First-principles data

formula & system & method & remark & result \\
\hline
arsenic vacancy (V_As) close to the interface of gallium-terminated GaAs(001) with Al$_{2}$O$_{3}$ & 7.6 Å into the GaAs from interface 1, the upper cation-terminated (001) face of GaAs against Al$_{2}$O$_{3}$, site bonded to 4 Ga & r2SCAN & one site in one model; the same calculation in HSE06 missed its lab check & transition level above valence band of GaAs (+1/-1) 0.44 eV \\
arsenic vacancy (V_As) close to the interface of gallium-terminated GaAs(001) with HfO$_{2}$ & 1.8 Å into the GaAs from interface 1, the upper cation-terminated (001) face of GaAs against HfO$_{2}$, site bonded to 4 Ga & HSE06 & one site in one model; one charge is only metastable; this method missed its lab check & transition level above valence band of GaAs (+2/+1) -0.26 eV; transition level below conduction band of GaAs (+2/+1) 1.51 eV; transition level above valence band of amorphous HfO2 (+2/+1) 1.91 eV; transition level below conduction band of amorphous HfO2 (+2/+1) 3.64 eV \\